| formula | space group | functional | remark | formation energy [eV per atom] |
|---|---|---|---|---|
| orthorhombic O4 Sn1 Ti3 | Imm2 | DFT (r2SCAN) | doubtful: it includes the strain energy of another functional's geometry | -2.28 |